* YPdAs [Pnma, no. 62]: DFT (r2SCAN) stiffness coefficient c11 164 GPa, stiffness coefficient c12 77.4 GPa, stiffness coefficient c13 66.4 GPa, stiffness coefficient c22 192 GPa, stiffness coefficient c23 98.8 GPa, stiffness coefficient c33 201 GPa
* Mg3Fe3(PO4)4 [P1, no. 1]: r2SCAN+U stiffness coefficient c44 38.9 GPa, stiffness coefficient c55 33.0 GPa, stiffness coefficient c66 30.1 GPa, stiffness coefficient c14 -0.5 GPa, stiffness coefficient c15 -1.7 GPa, stiffness coefficient c16 4.3 GPa
* PdSeO3 [Pnma, no. 62]: DFT (r2SCAN) stiffness coefficient c44 32.8 GPa, stiffness coefficient c55 16.4 GPa, stiffness coefficient c66 61.3 GPa
* TiTe [Pnma, no. 62]: DFT (r2SCAN) stiffness coefficient c44 37.7 GPa, stiffness coefficient c55 66.9 GPa, stiffness coefficient c66 73.1 GPa
* Sr6HoSc(BO3)6 [R-3, no. 148]: DFT (r2SCAN) stiffness coefficient c15 8.3 GPa
* LaZn10Al2 [Fmmm]: DFT (r2SCAN) stiffness coefficient c44 76.8 GPa, stiffness coefficient c55 51.7 GPa, stiffness coefficient c66 61.2 GPa
* Ag3Ni3TeO8 [C2/m]: r2SCAN+U stiffness coefficient c44 7.5 GPa, stiffness coefficient c55 4.4 GPa, stiffness coefficient c66 65.7 GPa, stiffness coefficient c15 -1.3 GPa, stiffness coefficient c25 -4.0 GPa, stiffness coefficient c35 -10.8 GPa
* Ba2SbAs [Cm, no. 8]: r2SCAN+rVV10 stiffness coefficient c11 74.0 GPa, stiffness coefficient c12 9.5 GPa, stiffness coefficient c13 23.9 GPa, stiffness coefficient c22 64.1 GPa, stiffness coefficient c23 24.9 GPa, stiffness coefficient c33 53.2 GPa